Calculated properties

AgZnSH (space group #166)
functional: HSE06 hybrid DFT
ΔH$_{f}$: -0.2 eV atom⁻¹

Fe2Pd7 (space group Fmmm)
functional: MACE-MPA-0 (machine-learned potential)
ΔH$_{f}$: -0.1 eV atom⁻¹

ordered CuIn$_{0.5}$Ga$_{0.5}$W$_{2}$O$_{8}$ (space group #5)
functional: r2SCAN meta-GGA
ΔH$_{f}$: -2.0 eV atom⁻¹

In2Al3P5 (space group Imm2)
functional: GGA-PBEsol
ΔH$_{f}$: -0.4 eV atom⁻¹